First-principles data

Mg2HgZnSe4 [I-42m]; HSE06; direction-averaged hole mass mh (harmonic mean) 0.362 m₀
ZnAlGaSeTe3 [P1]; PBEsol; direction-averaged hole mass mh (harmonic mean) 0.256 m₀; VRH shear modulus G 21.53 GPa; E_VRH 53.76 GPa; highest Γ-point phonon frequency of the simulation cell 336.7 cm^-1; formation energy referenced to the P1 phases of ZnAl2SeTe3 and ZnGa2SeTe3 1.292 meV atom⁻¹; Voigt-Reuss-Hill Poisson ratio ν_VRH 0.249
SrSbO2Cl [Cmcm]; PBEsol (remark: doubtful); direction-averaged hole mass mh (harmonic mean) 2.475 m₀
Al2SiS [I-42d]; SCAN+rVV10; direction-averaged hole mass mh (harmonic mean) 0.598 m₀
PdTeO3 [P2_1/m], nanosheet, 2 layers; r2SCAN+rVV10; direction-averaged hole mass mh (harmonic mean) 1.480 m₀
AgC4N3 [Ima2], nanosheet, 1 layer; r2SCAN+D4; direction-averaged hole mass mh (harmonic mean) 1.163 m₀
RbCdInI4Br2 [C2]; r²SCAN (remark: doubtful); direction-averaged hole mass mh (harmonic mean) 2.061 m₀
In2S2Se [R-3m], sheet, 1 layer; rMGGAC (remark: doubtful: the run may have ended in a false, metastable or unconverged electronic or spin state); direction-averaged hole mass mh (harmonic mean) 0.501 m₀